surface formed by adsorbing HF on bare GaAs(110) at an areal density of 2.2 nm⁻², 1.35 nm² supercell; rev-vdW-DF2//r2SCAN+rVV10 (remark: r2SCAN+rVV10 missed its lab check on level shifts); shift of the vacuum level from the unmodified surface (against the potential deep in the slab) 0.60 eV